TaS2, sheet
functional: DFT (r2SCAN)
WF: 5.19 eV

tetragonal SrTiO3 (P4/mmm, No. 123), substitutional Bi impurity at the Sr site, +1% (001) epitaxial strain, dopant fraction 1/6
functional: RPBE
remark: doubtful: it includes the strain energy of another functional's geometry
substitution energy: 5.56 eV

bcc Mo, Fe on a lattice site, 1/32 substitution
functional: PET-OMat-S (machine-learned potential)
substitution energy: 0.73 eV

hexagonal LuHf2Zr (P-6m2, No. 187), (11-20) facet, 8.1 Å thin film
functional: DFT (PBE)
DOS within ~0.2 eV of E_F: 1.120 states/eV per atom

trigonal Al2NP (P3m1, No. 156), (11-20) facet, 3.5 Å thin film
functional: hybrid DFT (HSE06)
VBM depth below vacuum: 6.37 eV

orthorhombic TaNi3 (Pmmn, No. 59), (001) facet, 9.0 Å thin film
functional: DFT (PBEsol)
WF: 4.46 eV

tetragonal MnHg2S3 (I-4m2, No. 119), substitutional P impurity at the S site (next to 2 Hg and 2 Mn), 1/12 substitution
functional: DFT (PBEsol)
remark: doubtful
total spin magnetic moment of the cell: 0.148 Bohr magnetons
largest on-site spin moment: 3.721 Bohr magnetons

hexagonal ordered In0.5Al0.25Ga0.25Sn2P (P-6m2, No. 187)
functional: DFT (PBE)
formation energy from the elements: 0.06 eV atom⁻¹